First-principles data

* the reaction Al(iPr-amd)(CH3)* → Al(CH3)* + iPr-amd* on Cu(111), iPr-amd: N,N'-diisopropylacetamidinate: optB88-vdW//rev-vdW-DF2 (remark: the same calculation in rev-vdW-DF2 missed its lab check; the saddle has no imaginary mode on a rigid slab) activation barrier relative to the adsorbed reactant 1.34 eV